DFT results

Task: estimate the WC result for a 2D sheet of ZrHfS₃Se (C2/m, monoclinic) (3-layer slab).
Answer: electron affinity 5.35 eV

Task: estimate the HSE06 result for an InBi₂S₄I(010) slab (C2/m, monoclinic) (slab thickness = 7.9 Å).
Answer: computed smallest direct gap 3.080 eV

Q: What does r²SCAN+rVV10 give for the neutral Ni vacancy in NiPd₂ (I4/mmm, tetragonal) (Pd-rich limit, 27-atom supercell)?
A: The defect formation energy is 1.21 eV.

Q: What does r2SCAN give for a neutral S vacancy (site 3 of 6) in a sheet of Hf2S3Se (36-atom cell, from the pure elements) (remark: doubtful)?
A: The defect formation energy is 4.15 eV.

Q: What does r2SCAN give for a neutral H interstitial in SrIn6Ga2 (P4/mmm) (36-atom cell)?
A: The largest shift of a host atom is 0.246 Å.

Task: estimate the HSE06 result for the (10-10) surface of VCu2 (P6/mmm) (17.9 Å film).
Answer: computed band gap 0.00 eV

Task: estimate the PBEsol result for a neutral Al-on-S antisite in Zr3AlS (Cmcm) (30-atom cell).
Answer: density of states within about 0.4 eV of the Fermi level 0.704 states/eV per atom

Task: estimate the HSE06 result for Ga₈P₇As (Fmm2, orthorhombic).
Answer: computed widest gap near the Fermi level 2.185 eV and computed gap between filled and empty levels 2.185 eV

Task: estimate the HSEsol result for a CdCu₂GeSSe₃(010) slab (Cm, monoclinic) (slab thickness = 16.0 Å).
Answer: electron affinity 4.56 eV

Task: estimate the AM05 result for NiIrHf (P2₁/m, monoclinic).
Answer: density of states within about 0.4 eV of the Fermi level 0.730 states/eV per atom

Task: estimate the LDA result for the neutral Cu vacancy (site 1 of 4) in Cu₇Au₅ (C2/m, monoclinic) (36-site supercell).
Answer: density of states within about 0.4 eV of the Fermi level 0.293 states/eV per atom

Task: estimate the LDA result for a NiCoRu(100) slab (C2/m, monoclinic) (slab thickness = 20.9 Å).
Answer: net moment 0.46 μB/atom